Crystal; Symmetry; Functional; Electron occupation of the 2p subshell per fluorine atom; DOS-weighted average of E − E_VBM over occupied F 2p states [eV]
Cs₄RbK₃F₈ (cesium rubidium potassium fluoride); R3̄m, rhombohedral; DFT-r2SCAN; 5.8; -0.44